Ag₂PtBa₃ [No. 10] by r²SCAN => first-neighbor distance r(Ag–Ag) 2.88 angstrom, Ba–Pt nearest-neighbor distance 2.96 angstrom
La2BiCuSe5 [Cmc21] by r2SCAN shifted to the HSE06 gap+SOC => calculated absorption onset energy minus bandgap 0.22 eV, photon energy hν at the 10 per micron onset of direct absorption 1.52 eV, direct-transition absorption coefficient α(589 nm) 21 per μm, ideal solar conversion efficiency of a 0.5 micron thick PV cell without phonon-assisted absorption 18.1 %
FeBi₂Ra₃O₉ [No. 164] by r2SCAN+U => DOS at the Fermi level (SOC included) 0.08 per eV per atom
MnZr6Cl15 [Im-3m] by r2SCAN+rVV10 => D(E_F) 0.048 per eV per atom
CaTl₃Cs₃Cl₈ [No. 166] by r2SCAN+SOC => valence-band spin splitting Δ_v 0.00 meV, VB spin-splitting coefficient α 0.00 eV Å, conduction-band spin splitting 0.00 meV, SOC-induced spin-splitting parameter α (conduction band) 0.00 eV Å
PdTaTe₅ [No. 63] by r2SCAN+rVV10 => DOS at the Fermi level (SOC included) 0.26 per eV per atom
ZnMg₅Ba₆ [No. 65] by r²SCAN => G 10.2 GPa, modulus of elasticity in tension 25.5 GPa, ν 0.25, D_calc 3.45 g/cm^3, bulk modulus 17.2 GPa, A^U 2.4
Al₂MgSi₂ [No. 164] by r²SCAN => real part of the relative permittivity at 633 nm 31, imaginary part of the dielectric constant at a wavelength of 633 nm 7.8
CuKTeS₃ [No. 63] by r2SCAN+SOC => valence-band spin splitting Δ_v 0.00 meV, VB spin-splitting coefficient α 0.00 eV Å, conduction-band spin splitting 0.00 meV, SOC-induced spin-splitting parameter α (conduction band) 0.00 eV Å
Al₅CrLa [No. 123] by r²SCAN => real part of the relative permittivity at 633 nm -4.4, imaginary part of the dielectric constant at a wavelength of 633 nm 29
SnCrLaSrO₆ [No. 7] by r2SCAN+U => bulk elastic modulus 173 GPa
NaBrF₆ [No. 12] by r2SCAN+rVV10 shifted to the HSE06 gap => photon energy hν at the 1 per micron onset of direct absorption 4.98 eV, calculated absorption onset energy minus bandgap 0.00 eV, photon energy hν at the 10 per micron onset of direct absorption 5.00 eV, direct-transition absorption coefficient α(589 nm) 0.00 per μm, ideal solar conversion efficiency of a 0.5 micron thick PV cell without phonon-assisted absorption 0.0 %